Simulation summary

crystal; system; method; remark; quadrupole coupling eQVzz/h of ²⁵Mg [MHz]; field-gradient asymmetry η; net spin on the atom (in its Voronoi cell) [electrons]; net s spin on the atom (in its PAW sphere) [electrons]; net p spin on the atom (in its PAW sphere) [electrons]; net d spin on the atom (in its PAW sphere) [electrons]
rock-salt magnesia; F_O–V_Mg pair, charge +1, spin 1, about Cs symmetry, nucleus: Mg with 6 O at 2.00 to 2.24 Å, 4.8 Å from the atom with the most spin; HSE; HSE06, which gave the structure, may spread the hole too far; 5.01; 0.17; 0.006; -0.002; 0.001; 0.002